Calculated properties

According to ωB97M-V//r2SCAN+rVV10, MeCpH adsorbed on α-cristobalite SiO2(101) with 4.9 single silanols per nm² (coverage 0.61 per nm², intact) (remark: the same calculation in r2SCAN+rVV10 missed its lab check) has an E_slab+ads − E_slab − E_ads,free of -0.65 eV.
According to RPBE-D3//r2SCAN+rVV10, O2 on pristine freestanding graphene (not dissociated, surface concentration 0.77E14 cm-2) (remark: not checked against measurements) has an E_slab+ads − E_slab − E_ads,free of -0.10 eV.
At the RPBE-D3//r2SCAN+rVV10 level, HfCl4 adsorbed on AlN(10-10), with one F on each top Al and one H on each top N (coverage 1.08 per nm², intact) (remark: not checked against measurements) shows an E_slab+ads − E_slab − E_ads,free of -0.95 eV.
At the rev-vdW-DF2 level, Si(CH3)3(OH) adsorbed on the Mo (110) facet (remark: this method missed its lab check) shows a chemisorption or physisorption energy (negative if bound) of -1.01 eV and an energy of formation from CH4(g), SiH4(g), H2O(g) and H2(g) of -1.16 eV.
According to rev-vdW-DF2, SiH2(NEt2)2 adsorbed on bare TiN(100) (coverage 0.56 per nm², intact) (remark: the same calculation in r2SCAN+rVV10 missed its lab check) has an E_slab+ads − E_slab − E_ads,free of -2.24 eV.
According to ωB97M-V//r2SCAN+rVV10, octafluorocyclobutane adsorbed on bare bixbyite Y2O3(111) (coverage 0.52 per nm², intact) (remark: not checked against measurements) has an E_slab+ads − E_slab − E_ads,free of -0.69 eV.
At the ωB97M-V//r2SCAN+rVV10 level, Si(100)-(2×1) with one H on each dimer atom and adsorbed HfCl4 (not dissociated, surface concentration 0.85E14 cm-2) (remark: not checked against measurements) shows an E_slab+ads − E_slab − E_ads,free of -0.58 eV.
At the rev-vdW-DF2 level, Co(iPr-amd)2 adsorbed on Co(0001) (iPr-amd: N,N'-diisopropylacetamidinate) (remark: this method missed its lab check) shows a chemisorption or physisorption energy (negative if bound) of -3.02 eV and a formation energy referenced to solid Co and gas-phase CH4, NH3 and H2 of 12.24 eV.
According to HSE06-D3//r2SCAN+rVV10, adsorbed MoO2Cl2 on rutile TiO2(110) after chlorination to 2.6 terminal plus 2.6 bridging Cl per nm² (not dissociated, surface concentration 0.87E14 cm-2) (remark: not checked against measurements; depends on the slab's thickness) has an E_slab+ads − E_slab − E_ads,free of -1.53 eV.
According to optB88-vdW//rev-vdW-DF2, atomic Cl adsorbed on Al-terminated θ-CuAl2(001) precovered with 9.6 Cl per nm² (cell cross-section 1.46 nm^2) (remark: the same calculation in rev-vdW-DF2 missed its lab check on clean surfaces; the surface itself rearranges; an adsorbed state may be short-lived; the layer has a lower arrangement that the search missed; may include a further rebuilding of the surface) has a chemisorption or physisorption energy (negative if bound) of -3.53 eV and a change in E_ads with respect to the pristine surface (positive = less strongly bound) of 0.40 eV.
According to RPBE-D3//r2SCAN+rVV10, Co(CO)3(NO) on amorphous HfO2 with 6.7 OH/nm² (not dissociated, surface concentration 0.84E14 cm-2) (remark: not checked against measurements; one small patch, and a learned potential made the glass) has an E_slab+ads − E_slab − E_ads,free of -0.59 eV.
At the ωB97M-V//r2SCAN+rVV10 level, HCl on the bare GaP(110) surface (not dissociated, surface concentration 0.80E14 cm-2) (remark: the same calculation in r2SCAN+rVV10 missed its lab check; at best metastable, as a reacted form is lower in r2SCAN+rVV10) shows an E_slab+ads − E_slab − E_ads,free of -0.37 eV.